Simulation summary

crystal & symmetry & method & isotropic aggregate V$_S$ [km s⁻¹] & elastic Debye temperature θ$_D$ [K] \\
\hline
AlZnHf$_2$ & Pmmm & r2SCAN & 2.258 & 285.8 \\
NaTlIn2ICl3 & Pm & PBEsol & 1.244 & 134.1 \\